Simulation summary

Task: estimate the DFT (PBE) result for AuCdSn2 [P-6m2] (P-6m2 order with 75% unlike pairs) (remark: doubtful).
Answer: E − E(P$\bar{6}$m2 order, 50% unlike pairs) -20.50 meV atom⁻¹